When the reaction CH3CH2OH* → CH3CHOH* + H* on Mo(110) precovered with 10.7 CO per nm² (1.12 nm² cell) is calculated with r2SCAN+rVV10//rev-vdW-DF2 (remark: the same calculation in rev-vdW-DF2 missed its lab check on clean surfaces' barriers; includes a transfer of charge that depends on the cell, and is probably overstated), the reverse activation barrier from the separately adsorbed products is 0.96 eV. When the reaction Si₃H₈* → SiH₃SiH₂SiH₂* + H* on Si-terminated IrSi(011) (axes b < a < c) precovered with 7.6 Si per nm² (surface cell area 1.57 nm²) is calculated with RPBE//rev-vdW-DF2, the reverse activation barrier from the separately adsorbed products is 1.32 eV and the energy of the transition state relative to the gas-phase reactant is 0.77 eV. We ran rev-vdW-DF2 on the elementary step SiHCl₃* → SiHCl₂* + Cl* on NiSi₂(111) (Si termination) with PF₃ pre-adsorbed at 1.7 per nm² (surface cell area 1.15 nm²) (remark: this method missed its lab check on clean surfaces' barriers; an adsorbed state may be short-lived; DFT didn't follow the whole path) and found that its reverse activation barrier from the separately adsorbed products is 1.55 eV. We ran rev-vdW-DF2 on the dissociation of adsorbed NiCl₂ into adsorbed NiCl and Cl on CH₃CH(CH₂)CH₃-precovered Al/Ni-terminated NiAl(110) (3.2 CH₃CH(CH₂)CH₃/nm²) (surface cell area 0.94 nm²) (remark: this method missed its lab check on clean surfaces' barriers) and found that its reverse activation barrier from the separately adsorbed products is 0.66 eV and its energy of the transition state less that on the clean surface, both relative to the gas is 0.16 eV. When the surface reaction AlH(CH₃)₂(ads) → Al(CH₃)₂(ads) + H(ads) on Al/Sc-terminated Al₃Sc(111) initially covered with 5.2 I adatoms per nm² (surface cell area 1.16 nm²) is calculated with RPBE//rev-vdW-DF2 (remark: the layer rearranges into a higher form than its reference, and a lower one may exist), the reverse activation barrier from the separately adsorbed products is 0.30 eV. We ran rev-vdW-DF2 on the decomposition of AlH(CH₃)₂* to AlH(CH₃)* + CH₃* on CH₂CHCH₂-covered Al/Ir-terminated IrAl(110) at 2.9 CH₂CHCH₂/nm² (surface cell area 1.02 nm²) (remark: this method missed its lab check on clean surfaces' barriers; a bond is so stretched that an adsorbate may be little more than its pieces; the barrier may be far too high, as the path may not begin at the reactant's lowest pose) and found that its reverse activation barrier from the separately adsorbed products is 1.33 eV. When dissociation of adsorbed HCl into adsorbed Cl and H on Al-terminated RuAl(100) precovered with 5.6 Cl per nm² (surface cell area 1.07 nm²) is calculated with rev-vdW-DF2 (remark: this method missed its lab check on clean surfaces' barriers; the search may have missed a lower arrangement of the layer), the reverse activation barrier from the separately adsorbed products is 1.41 eV. We ran RPBE//rev-vdW-DF2 on SiH₂Cl₂* dissociation to SiHCl₂* + H* on the (100) face of Ni-terminated δ-Ni₂Si, axes chosen so that b < a < c, carrying 13.4 Si per nm² (surface cell area 1.05 nm²) (remark: the surface itself rearranges) and found that its reverse activation barrier from the separately adsorbed products is 2.03 eV and its energy of the transition state relative to the gas-phase reactant is 0.92 eV. We ran RPBE//rev-vdW-DF2 on SiH₃CH₃* → CH₃* + SiH₃* on Br-precovered, Si-terminated TaSi₂(10-12) (7.9 Br/nm²) (surface cell area 1.53 nm²) (remark: the surface itself rearranges; an adsorbed state may be short-lived; the layer has a lower arrangement that the search missed; the layer rearranges into a higher form than its reference, and a lower one may exist; may include a further rebuilding of the surface) and found that its reverse activation barrier from the separately adsorbed products is 2.28 eV. We ran optB88-vdW//rev-vdW-DF2 on SiHCl₃* → SiHCl₂* + Cl* on I-precovered, Si-terminated tetragonal MoSi₂(112) (5.6 I/nm²) (surface cell area 1.24 nm²) (remark: the same calculation in rev-vdW-DF2 missed its lab check on clean surfaces' barriers; the surface itself rearranges; the layer rearranges into a higher form than its reference, and a lower one may exist; the barrier may be too high, as the path starts above the reactants' lowest state; the search may have missed a lower arrangement of the layer) and found that its reverse activation barrier from the separately adsorbed products is 1.16 eV. When the reaction Si2H6* → 2 SiH3* on Ni/Si-terminated NiSi(111) precovered with 1.3 iPr-amd per nm² (1.54 nm² cell, iPr-amd: N,N'-diisopropylacetamidinate) is calculated with rev-vdW-DF2 (remark: this method missed its lab check on clean surfaces' barriers), the reverse activation barrier from the separately adsorbed products is 1.73 eV. When the reaction SiH3Cl* → SiH2Cl* + H* on Si-terminated Mo3Si(110) precovered with 8.9 Si per nm² (1.35 nm² cell) is calculated with RPBE//rev-vdW-DF2, the reverse activation barrier from the separately adsorbed products is 1.06 eV and the energy of the transition state relative to the gas-phase reactant is 0.60 eV.